First-principles data

| Crystal | Symmetry | Method | Result |
|---|---|---|---|
| La₂InBi₅ intermetallic | Cmmm | r²SCAN+rVV10 | orbital-resolved DOS at E_F for La 5d (eV⁻¹ per La atom) 0.40; orbital-resolved DOS at E_F for La 4f (eV⁻¹ per La atom) 0.18; orbital-resolved DOS at E_F for In 5s (eV⁻¹ per In atom) 0.15; orbital-resolved DOS at E_F for In 5p (eV⁻¹ per In atom) 0.39; orbital-resolved DOS at E_F for Bi 6s (eV⁻¹ per Bi atom) 0.031; orbital-resolved DOS at E_F for Bi 6p (eV⁻¹ per Bi atom) 0.45 |
| ZnIn2 | Fm-3m | DFT (r2SCAN) | lightness in the CIE L*a*b* color space 94; CIE 1976 a* coordinate -2; b* (CIELAB color) 6; CIELAB chroma C* 7 |